Simulation summary

Crystal & Space group & System & Functional & Work function φ [eV] \\
\hline
Mg$_2$PtSn (110) surface & P4/mmm & 6.6-Å-thick slab & DFT (LDA) & 4.0 \\